First-principles data

1. oxygen vacancy in amorphous In–Mg–O (In:Mg = 5:1): DD-PBE0 (remark: a learned potential made the glass; not checked against measurements; only 6 of 24 sites gave a value; in r2SCAN it would probably ionise first at most sites; a larger cell would probably lower r2SCAN's barrier at most sites) site-to-site standard deviation of the minimum single-hop vacancy migration barrier, q = 0 0.37 eV